Calculated properties

NiPd2Sr2 (space group Immm) by r²SCAN => density of electronic states at εF 0.43 per eV per atom
As2FeLa2O2Ru (space group P-4m2) by r²SCAN => density of electronic states at εF 0.067 per eV per atom
Ca6Al7O16 (space group I-43d) by r²SCAN => density of electronic states at εF 0.075 per eV per atom
Np3Te4 (space group I-43d) by r2SCAN+rVV10 => density of electronic states at εF 0.56 per eV per atom
AgAu4In (space group C2/m) by r²SCAN => density of electronic states at εF 0.29 per eV per atom
Ca2NiAs2 (space group Cmc21) by r²SCAN => density of electronic states at εF 0.46 per eV per atom
Sc2Zr2Zn (space group I4/mmm) by r²SCAN => density of electronic states at εF 1.03 per eV per atom
PRu2V (space group Cmcm) by r²SCAN => density of electronic states at εF 0.59 per eV per atom
In3Pd2 (space group P-3m1) by r²SCAN => density of electronic states at εF 0.27 per eV per atom
NbSb2 (space group I4/mcm) by r²SCAN => density of electronic states at εF 0.63 per eV per atom
Zr2Fe2Ni5 (space group C2/m) by r²SCAN => density of electronic states at εF 0.56 per eV per atom
ScRhGa (space group Pnma) by r²SCAN => density of electronic states at εF 0.65 per eV per atom
CuNbPdRh (space group I-4m2) by r²SCAN => density of electronic states at εF 0.44 per eV per atom
Sc5Si6 (space group Cmmm) by r²SCAN => density of electronic states at εF 0.37 per eV per atom
Mo2Rh3Ir3 (space group Pm) by r²SCAN => density of electronic states at εF 0.68 per eV per atom
Cu3Pd (space group I4/mmm) by r²SCAN => density of electronic states at εF 0.31 per eV per atom
Au2BaGe2 (space group I4/mmm) by r²SCAN => density of electronic states at εF 0.35 per eV per atom
Al3Rh4Ti (space group P4/mmm) by r²SCAN => density of electronic states at εF 0.51 per eV per atom
IrScZnZr (space group F-43m) by r²SCAN => density of electronic states at εF 0.40 per eV per atom
Zr5N6 (space group C2/m) by r²SCAN => density of electronic states at εF 0.25 per eV per atom
BaGa3Rh2 (space group Cmcm) by r²SCAN => density of electronic states at εF 0.39 per eV per atom
CaMnSb2 (space group P4/nmm) by r2SCAN+rVV10 => density of electronic states at εF 0.15 per eV per atom
Zr4AlC2Bi (space group P-6m2) by r²SCAN => density of electronic states at εF 0.27 per eV per atom
In3Nb13 (space group Amm2) by r²SCAN => density of electronic states at εF 0.91 per eV per atom